Simulation summary

Calculations on coplanar C_Se–V_Se defect pair in 2D 2H-MoSe2 (free-standing monolayer) with r2SCAN+rVV10+SOC (remark: such values missed their lab check) yield a charge-state transition level (-/2-) referenced to the VBM of 1.79 eV, a charge-state transition level (-/2-) under the CBM of -0.33 eV and a defect level ε(-1/-2) with respect to the vacuum level of -3.69 eV.
With DFT-r2SCAN, we obtain for amorphous Ta3N5 with one added Rh atom (average of the lowest-energy sites of the cells) (remark: not checked against measurements; a learned potential made the glass; charge or spin leaves the guest in some cells; a charge between them is left out, as it didn't stay on the guest) a charge-state transition level (+/-) referenced to the VBM of 1.37 eV.
Calculations on a Cu dopant on a Ga site (Cu_Ga) in GaAl3P4 in #215 (ordered alloy) with DFT-HSE06 (remark: less sure for a partly filled d or f shell; a charge may not be stable; this method missed its lab check) yield a charge-state transition level (+/0) referenced to the VBM of 0.02 eV and a charge-state transition level (+/0) under the CBM of 2.29 eV.
With DD-r2SCAN, we obtain for a N–Si defect pair (N_O–Si_Zr) in m-zirconium dioxide (ground-state configuration in each charge state) (remark: its two charges lie on unlike sites or axes; not checked against measurements) a charge-state transition level (2+/-) referenced to the VBM of 2.62 eV, a pressure coefficient of the (+2/-1) charge transition level with respect to the valence band edge of 10 meV/GPa and a linear pressure coefficient of E_CBM − ε(+2/-1) of -8 meV/GPa.
Calculations on Ca on Ga's site next to interstitial F in wurtzite GaN in P63mc (in its lowest form at each charge) with DFT-r2SCAN (remark: not checked against measurements) yield a charge-state transition level (-/2-) referenced to the VBM of 0.91 eV, a pressure coefficient of the (-1/-2) charge transition level with respect to the valence band edge of 8 meV/GPa and a linear pressure coefficient of E_CBM − ε(-1/-2) of 28 meV/GPa.
With DFT-r2SCAN, we obtain for a N–N defect pair (N_O–N_O) in cubic yttria (ground-state configuration in each charge state) (remark: not checked against measurements) a charge-state transition level (3+/2+) referenced to the VBM of 0.81 eV, a pressure coefficient of the (+3/+2) charge transition level with respect to the valence band edge of -34 meV/GPa and a linear pressure coefficient of E_CBM − ε(+3/+2) of 61 meV/GPa.
Calculations on a Li dopant on an Y site (Li_Y) in YAG garnet with DFT-HSE06 (remark: the host's gap may be too narrow) yield a charge-state transition level (-/2-) referenced to the VBM of 1.56 eV and a charge-state transition level (-/2-) under the CBM of 4.72 eV.
Calculations on a Sc dopant on a Hf site (Sc_Hf) in hafnon (hafnium silicate) (total spin moment of 1 μB in the 0 charge state and 0 μB in the -1 charge state) with DFT-HSE06 (remark: the same atoms are lower as another defect) yield a charge-state transition level (0/-) referenced to the VBM of 0.41 eV and a charge-state transition level (0/-) under the CBM of 6.83 eV.
Calculations on a C–Ta defect pair (C_O–Ta_Hf) in polar orthorhombic hafnia in #29 (ground-state configuration in each charge state) with DFT-HSE06 (remark: its two charges lie on unlike sites or axes; not checked against measurements) yield a charge-state transition level (3+/-) referenced to the VBM of 2.85 eV, a pressure coefficient of the (+3/-1) charge transition level with respect to the valence band edge of -2 meV/GPa and a linear pressure coefficient of E_CBM − ε(+3/-1) of 11 meV/GPa.
With DD-r2SCAN, we obtain for a Hf dopant on a La site (Hf_La) in A-lanthana (M_tot = 0 μ_B at q = +1, M_tot = 1 μ_B at q = 0, metastable state at q = +1) (remark: a lower state was found; one charge is never the lowest (negative U)) a charge-state transition level (+/0) referenced to the VBM of 5.30 eV and a charge-state transition level (+/0) under the CBM of 0.73 eV.
Calculations on a Ca dopant on a Ba site (Ca_Ba) in tetragonal BTO in #99 with DFT-HSE06 (remark: the perfect host is probably unstable at 0 K; the carriers may be the host's own; a charge may not be stable; the host's gap is unsure) yield a charge-state transition level (2+/0) referenced to the VBM of 0.60 eV and a charge-state transition level (2+/0) under the CBM of 2.74 eV.
With HISS, we obtain for B on C's site next to a vacancy of Si in 4H-SiC in P63mc (on the hexagonal site of C and the hexagonal site of Si, net spin 0 μB at charge +1 and 1 μB at charge 0) (remark: one charge is never the lowest (negative U); the same atoms are lower as another defect; the spin is unsure; it has rearranged away from the named sites; this method missed its lab check) a charge-state transition level (+/0) referenced to the VBM of 2.56 eV and a charge-state transition level (+/0) under the CBM of 1.12 eV.